r2SCAN+rVV10 predicts that rhombohedral BNbS (space group R3̄m) has a shear modulus μ of 52.3 GPa, an E of 130 GPa, a Poisson's coefficient ν of 0.24, a volumetric mass density of 5.33 g/cm3, a hydrostatic bulk modulus of 62.5 GPa and a universal anisotropy index A^U of 6.7.
DFT (r2SCAN) predicts that tetragonal AlNb₅Ta₂ (space group I4/mmm) has a 400–700 nm absorption cross section per volume of a sphere in water in the small-particle limit of 15 μm²/μm³ and a 700–1350 nm absorption cross section per volume of a sphere in water in the small-particle limit of 3.1 μm²/μm³.
DFT (r2SCAN) predicts that orthorhombic Bi₂O₄Pd (space group Pbca) has a formation energy of -1.1 eV per atom.
DFT (r2SCAN) predicts that HfTiZn4 (space group Pmmm) has a 5d-projected local density of states at the Fermi level per eV per hafnium atom of 1.39, a 3d-projected local density of states at the Fermi level per eV per titanium atom of 1.60 and a 3d-projected local density of states at the Fermi level per eV per zinc atom of 0.023.
DFT (r2SCAN) predicts that tetragonal IrMg₄Pt₃ (space group P4/mmm) has a bare Drude plasma energy of 5.39 eV, a ħω of the lowest plasmon of 15.88 eV, a Q_LSP (−ε′/ε″) at 633 nm of 0.84, a solar energy absorption of an opaque layer of 28 %, a T_lum (film thickness 10 nm) of 29 % and a width of the hyperbolic frequency range of 0.00 eV.
r2SCAN+rVV10 shifted to the HSE06 gap predicts that tetragonal AuBr₃Fr (space group I4/mmm) has a threshold energy for direct absorption of 10 per micrometer of 0.96 eV and an ideal solar cell efficiency for a 0.5 μm thick absorber with direct absorption only of 28.1 %.
DFT (r2SCAN) gives cubic CuFeGaIr (space group F4̄3m) a calculated Eg (with SOC) of 0.00 eV.
r2SCAN+rVV10 gives orthorhombic GaSe₃SnTl (space group Cmcm) an interband ε2 at 3 eV of 12 and an interband ε2 at 5 eV of 8.2.